According to r²SCAN on r²SCAN+rVV10 geometries, a surface Zr atom (bonded to 6 O, and to O of the adsorbate; 1.2 Å below the adsorbate-free surface's top heavy atom) beside adsorbed atomic O on monoclinic ZrO2(-111) hydroxylated to 4.5 bridged OH groups/nm² (areal coverage of 0.75 per square nanometer) (remark: a bond of the surface opens) has a Bader charge on Zr in the ground state of 2.68 e and a final-state partial charge on Zr from Bader analysis, including the charge of the core hole of 2.72 e.